DFT results

## CsRbTe3 [Cmc2_1], (110) face, 13.7 Å slab
AM05 results
remark: doubtful: it includes the strain energy of another functional's geometry
E_surf: 0.14 J/m^2

## Ni2CuAl [I4/mmm], (100) face, 7.4 Å slab
r²SCAN+rVV10 results
E_surf: 2.53 J/m^2

## SrCuPtGe2 [I-4m2], (100) face, 10.7 Å slab
r²SCAN+SOC results
E_surf: 0.96 J/m^2

## InSnBr3 [R-3], (0001) face, 14.2 Å slab
WC results
remark: doubtful: it includes the strain energy of another functional's geometry
E_surf: 0.12 J/m^2

## MgCd3SSe3 [Cm], (010) face, 4.2 Å slab
HSE06 results
E_surf: 0.28 J/m^2

## D024 ZrPt3 [P63/mmc], (0001) surface, 11.5 Å film
PBEsol results
E_surf: 2.14 J/m^2

## AmCl3 [P63/m], (10-10) surface, 12.7 Å film
PBEsol+SOC results
E_surf: 0.12 J/m^2

## Ti2W [I4/mmm], (110) surface, 6.8 Å film
SevenNet-l3i5 (machine-learned potential) results
E_surf: 1.96 J/m^2

## BaPtIn3 [P4/nmm], (100) face, 7.2 Å slab
MACE-MPA-0 (machine-learned potential) results
E_surf: 0.59 J/m^2

## RbCaCl3 [I4/mcm], (100) face, 14.7 Å slab
CHGNet 0.3.0 (machine-learned potential) results
E_surf: 0.20 J/m^2

## NaBH3 [P-1], (010) surface, 12.7 Å film
r²SCAN+D3(BJ) results
E_surf: 0.37 J/m^2

## NbSi [P2_13], (001) face, 7.5 Å slab
HSE06 results
remark: doubtful: it includes the strain energy of another functional's geometry
E_surf: 2.11 J/m^2

## Zr4Cu3 [I4/mmm], (101) surface, 12.7 Å film
MACE-MPA-0 (machine-learned potential) results
E_surf: 1.81 J/m^2

## YZnSn2 [P4/nmm], (100) face, 4.3 Å slab
PBEsol results
E_surf: 1.01 J/m^2

## CsK2Au2 [Cmc2_1], (100) face, 10.3 Å slab
HSE06 results
remark: doubtful: it includes the strain energy of another functional's geometry
E_surf: 0.17 J/m^2

## Sr2CaMg3 [P4/mmm], (110) surface, 8.6 Å film
MACE-MPA-0 (machine-learned potential) results
E_surf: 0.45 J/m^2

## Sc3SeS2 [Immm], (001) surface, 22.2 Å film
optB86b-vdW results
remark: doubtful: it includes the strain energy of another functional's geometry
E_surf: 1.43 J/m^2

## TaVWSi6 [Fmm2], (010) face, 15.8 Å slab
WC results
remark: doubtful: it includes the strain energy of another functional's geometry
E_surf: 2.38 J/m^2

## Hf3Pt2NiAl3 [P-62m], (10-10) face, 6.1 Å slab
optPBE-vdW results
remark: doubtful: it includes the strain energy of another functional's geometry
E_surf: 2.12 J/m^2

## MnRuNiGa [F-43m], (110) surface, 4.1 Å film
MACE-MPA-0 (machine-learned potential) results
E_surf: 1.58 J/m^2

## PdNiTe [Pnma], (010) face, 5.6 Å slab
TM results
remark: doubtful: it includes the strain energy of another functional's geometry
E_surf: 1.21 J/m^2

## Pt2PdNi4 [R3m], (11-20) surface, 5.3 Å film
EAM (force field) results
E_surf: 2.09 J/m^2

## BeZn2Te3 [Imm2], (100) face, 6.3 Å slab
HSE12 results
remark: doubtful: it includes the strain energy of another functional's geometry
E_surf: 0.34 J/m^2

## CoAl12 [Im-3], (001) surface, 7.4 Å film
EAM (force field) results
E_surf: 1.19 J/m^2

## BaCaCdAs2 [Cmc2_1], (100) face, 4.4 Å slab
LDA results
remark: doubtful: it includes the strain energy of another functional's geometry
E_surf: 0.88 J/m^2

## Rh3BSn [I4/mcm], (100) face, 5.7 Å slab
PBEsol results
E_surf: 1.88 J/m^2

## TiNbAlN [P-6m2], (11-20) face, 6.0 Å slab
r2SCAN results
E_surf: 2.30 J/m^2

## MgZn3SSe3 [P3m1], (11-20) face, 6.0 Å slab
PET-MAD-S 1.6 (machine-learned potential) results
E_surf: 0.44 J/m^2

## Rh4Ni5 [I4/mmm], (100) face, 11.6 Å slab
SevenNet-0 (machine-learned potential) results
E_surf: 2.32 J/m^2

## SrHOI [P6_3mc], (11-20) face, 4.2 Å slab
MACE-MPA-0 (machine-learned potential) results
E_surf: 0.30 J/m^2

## NiSb2 [Pa-3], (001) face, 12.4 Å slab
LDA results
remark: doubtful: it includes the strain energy of another functional's geometry
E_surf: 0.67 J/m^2

## Nb2CN [P6_3/mmc], (11-20) face, 7.8 Å slab
r2SCAN results
E_surf: 2.55 J/m^2